DFT results

## Bi2ScIrO8 (Cmmm)
r2SCAN meta-GGA results
electrons per atom (filled shells, Bi 6s): 1.4
band centre from the Fermi level (filled shells, Bi 6s): -9.33 eV
electrons per atom (filled shells, Bi 6p): 1.1
band centre from the Fermi level (filled shells, Bi 6p): -5.41 eV
electrons per atom (filled shells, Sc 3d): 1.1
band centre from the Fermi level (filled shells, Sc 3d): -4.02 eV